Computed values

[HSE06] GaP (gallium(III) phosphide), Cd-H pair (Cd_Ga–H_i), charge -1, spin 1/2, about C3v symmetry, nucleus: Ga with 4 P at 2.34 to 2.36 Å, 4.89 Å from the atom with the most spin, mean of 3 alike (remark: this charge is never the stable one): local spin population from Voronoi analysis = 0.005 electrons, Ns↑ − Ns↓ in the atom's PAW sphere = 0.002 electrons, integrated p spin density inside the atomic PAW sphere = 0.001 electrons, integrated d spin density inside the atomic PAW sphere = 0.001 electrons
[r²SCAN+rVV10] α-quartz SiO2(0001) with 9.7 F per nm², etch step (*O)2SiF2 + H(g) → (*O)SiHF2 + *O• (H• breaking the Si-O back bond, from the Si side), 1.44 nm² cell: Si-H distance at the transition state (a bond that the reaction forms) = 1.48 Å, silicon–oxygen separation in the transition state for the bond that breaks = 2.04 Å, lower bound on the imaginary frequency of the transition state = 261 cm^-1
[r²SCAN molecular dynamics] H-covered Si(110) (one H on each first-layer Si) after incorporating 3.2 HCl units per nm² of surface, recoil ejection of Cl from the surface, kick along the outward normal to the Cl atom, which has 1 Cl-Si bond to the surface and is outermost, 1.25 nm² cell at 0 K (remark: this method missed its lab check on differences between elements' cohesive energies; may be off, as the trajectory didn't conserve energy well; from the kinematics of one elastic head-on hit from behind, so not a sputtering threshold): E_min for He ions to deliver the threshold recoil = 14.5 eV, E_min for Ne ions to deliver the threshold recoil = 5.74 eV, E_min for Ar ions to deliver the threshold recoil = 5.32 eV, E_min for Kr ions to deliver the threshold recoil = 6.35 eV, E_min for Xe ions to deliver the threshold recoil = 7.92 eV, minimum incident electron energy to transfer the threshold recoil energy = 79.5 keV
[PBEsol] hydroxyl-terminated α-Al2O3(0001) (15.3 μ-OH/nm²), band of the O-H stretch of hydrogen-bonded OH bonded to two Al (the lower in wavenumber of 2 such; one mode per cell) at the reacting site after the step O-SiMe3* + ZnEt2 → O-ZnEt* + SiMe3Et (earlier: SiMe3(NMe2) binds at O-H and loses NMe2 as HNMe2), 1.4 nm² cell (remark: another conformer than in r2SCAN+rVV10; the product may have lower forms): bond length averaged over the stretching bonds = 0.996 Å
[PBE0-D3(BJ)/SMD//B3LYP-D4] F⁻ attack on the Si-N bond of Si(NH2)2-NH in the Si(NH2)2NH(SiH2NH)3 ring, a silicon nitride cluster model, in water, 3 further explicit waters, etchant at 1 mol/L, associative path (remark: this method missed its lab check; ωB97M-V's Si-N barriers are far below those from measured etch rates): activation free energy at 25 °C (largest rise from the reactants or any earlier minimum) = 85.4 kJ mol⁻¹, log10 of the reaction rate per bond in 1/s from the Eyring equation at 25 °C with 1 M etchant = -2.2
[LDA] monoclinic (P21/c) Hf0.5Zr0.5O2 with Al on 3.12% of the cation sites, Gd on 3.12% of the cation sites and compensating vacancies on 1.56% of the O sites, stress-free, one quasi-random Hf15Zr15AlGdO63 cell (remark: not checked against measurements; 4f levels left out): calculated band gap (counting any defect levels) = 3.77 eV
[rev-vdW-DF2] N2O* → NO* + N* on Mo(110) already carrying 2.7 × 10¹⁴ CH2CHCH2/cm², 1.12 nm² cell (remark: this method missed its lab check on clean surfaces' barriers; the clean surface's value is doubtful): ΔETS relative to the clean surface (gas-phase reference for both) = -0.24 eV
[r²SCAN+rVV10] metal-ferroelectric-metal stack of (111)-oriented Pca2_1 Hf0.5Zr0.5O2 and Ir(111) electrodes at zero bias, 6 cation planes thick, ordered alloy, fcc Ir strained to fit the film, abrupt single-domain model, polarization counted from cubic fluorite, with 1/2 F added for each outermost cation at its top interface, polarized toward the top interface, at the interface that the polarization points toward (remark: not checked against measurements; the film reconstructed here): density of atomic contacts across the interface between film-side O and electrode-side Ir = 8.8 per nm², min. contact length (film O to electrode Ir) = 2.01 Å, avg. contact length, film O to electrode Ir = 2.15 Å, density of atomic contacts across the interface between film-side F and electrode-side Ir = 2.2 per nm², min. contact length (film F to electrode Ir) = 2.24 Å, avg. contact length, film F to electrode Ir = 2.24 Å
[RPBE//rev-vdW-DF2] Sc(N(CH3)2)2 adsorbed on Sc/Si-terminated ScSi(010) (axes c < a < b) (remark: the same calculation in rev-vdW-DF2 missed its lab check): ΔEf [Sc(s), CH4(g), NH3(g), H2(g) reference] = 3.16 eV
[r²SCAN molecular dynamics] uncovered MgO(100) substrate, one impact of a neutral 25 eV H atom, incident along the normal, on a line that passes 1.09 Å from O at the top and 1.11 Å from Mg at the top, slab at 0 K, depths below the host's highest atom, negative above it (remark: one trajectory, not a mean): Ek(slab) after 5.8 fs = 0.16 eV, Ek(slab) after 6.7 fs = 0.22 eV, Ek(slab) after 13.2 fs = 1.57 eV, Ek(slab) after 18.4 fs = 1.95 eV, Ek(slab) after 20.2 fs = 2.88 eV, Ek(slab) after 27.8 fs = 1.99 eV
[PBEsol] cubic zinc sulphide, Pt interstitial (Pt_i), in the lowest form on its migration path (remark: not checked against measurements): lowest principal elastic dipole moment at charge 0 (positive sign: defect expands the lattice) = 8.4 eV, intermediate eigenvalue of the elastic dipole tensor in charge state 0 (positive for lattice expansion) = 9.2 eV, elastic dipole tensor, max. principal value (q = 0, > 0 for expansion) = 13.9 eV
[r²SCAN on r²SCAN+rVV10 geometries] bixbyite-phase In2O3(111) after hydroxylation, with 3.4 OH/nm² in bridging positions, C atom (in C5HF6O2; bonded to 3 F and C; C-F 1.33 to 1.37 Å, C-C 1.54 Å) of reacted hexafluoroacetylacetone (enol) (split into C5HF6O2 (on In) and H (on O)), coverage 0.56 per nm² (remark: other products may be lower; less sure, as electrons probably drifted into a level that the hole pulls down): Bader charge on C in the core-hole state, including the charge of the hole = 0.88 e, screening electrons gained by the adsorbate with the core hole (Bader count, which overstates charge transfer) = 0.18